DFT results

* BaCuScS3 (space group Cmcm): DFT-r2SCAN total magnetic moment per atom 0.00 μ_B/atom
* HfZr2C3 (space group P-3m1): DFT-r2SCAN total magnetic moment per atom 0.00 μ_B/atom
* MgCa5O6 (space group P-3m1): DFT-r2SCAN total magnetic moment per atom 0.00 μ_B/atom
* SnPbCa2Si2O10 (space group P21/m): DFT-r2SCAN total magnetic moment per atom 0.00 μ_B/atom
* Al3Co2Y3H (space group Amm2): r²SCAN+rVV10 total magnetic moment per atom 0.22 μ_B/atom
* BiEu2O (space group I4/mcm): r²SCAN+rVV10 total magnetic moment per atom 3.47 μ_B/atom
* Ni8Sc5B6C7 (space group I4/mmm): DFT-r2SCAN total magnetic moment per atom 0.00 μ_B/atom
* Hf2CdSrO6 (space group P42/nmc): DFT-r2SCAN total magnetic moment per atom 0.00 μ_B/atom
* Al8Re5 (space group I4/mmm): DFT-r2SCAN (remark: the magnetic order is undecided) total magnetic moment per atom 0.16 μ_B/atom
* Nb3BiAg3Na9O16 (space group R3m): DFT-r2SCAN total magnetic moment per atom 0.00 μ_B/atom
* Bi2TaTi5 (space group P4/mmm): DFT-r2SCAN total magnetic moment per atom 0.00 μ_B/atom
* La4Bi2MgO4 (space group Cmce): DFT-r2SCAN total magnetic moment per atom 0.00 μ_B/atom
* ZnCd15Se15S17 (space group R3): DFT-r2SCAN total magnetic moment per atom 0.00 μ_B/atom
* Zr12CoCd2Ca9O36 (space group P1): DFT-r2SCAN (remark: the magnetic order is undecided) total magnetic moment per atom 0.05 μ_B/atom
* AlPd6Ta (space group P4/mmm): DFT-r2SCAN total magnetic moment per atom 0.00 μ_B/atom
* CrB-type GaLa: DFT-r2SCAN total magnetic moment per atom 0.04 μ_B/atom
* InPtSc (space group P-62m): DFT-r2SCAN total magnetic moment per atom 0.00 μ_B/atom
* TiZn2Sr4BaN6 (space group P4/nmm): DFT-r2SCAN total magnetic moment per atom 0.00 μ_B/atom
* sodium metazirconate (space group Fddd): DFT-r2SCAN total magnetic moment per atom 0.00 μ_B/atom
* zirconium diarsenide (space group Pnnm): DFT-r2SCAN total magnetic moment per atom 0.00 μ_B/atom
* Hf2CaGeO7 (space group Cmcm): DFT-r2SCAN total magnetic moment per atom 0.00 μ_B/atom
* TcSn4Ti14HfO40 (space group P-1): DFT-r2SCAN total magnetic moment per atom 0.00 μ_B/atom
* InPtZn37CuTe40 (space group Pm): r²SCAN+rVV10 total magnetic moment per atom 0.00 μ_B/atom
* CuGaSiTe4 (space group I222): DFT-HSE06 total magnetic moment per atom 0.00 μ_B/atom